| crystal | symmetry | system | theory | result |
|---|---|---|---|---|
| Mn5Si3-type Zr5Si3 | - | Cu incorporated on the Si sublattice (CuSi), on 1 of 12 sublattice sites | PET-OMat-S (machine-learned potential) | substitutional energy 2.28 eV |
| tetragonal ordered Ag3In0.5Al0.5 | P4/mmm | - | OFR2 | DOS within ~0.4 eV of EF 0.316 states/eV per atom |